Computed values

- Cr₂Fe₅ [I4/mmm], (001) face, 9.6 Å thin film: r2SCAN meta-GGA (remark: doubtful) largest local magnetic moment (spin contribution) 3.186 μB